gallium nitride, nearest-neighbor S_N–V_Ga pair, charge state +1, C_3v symmetry by PBEsol at r2SCAN's lattice (remark: the ground state's spin is unsure) → average distance between the defect S atom and 3 neighboring Ga atoms 2.314 angstrom